formula	symmetry	system	method	remark	enthalpy relative to the trigonal prismatic (2H) structure [meV/atom]
NbS₂	P3̄m1, No. 164	P = 8 GPa	SCAN	doubtful: it includes the strain energy of another functional's geometry	21.09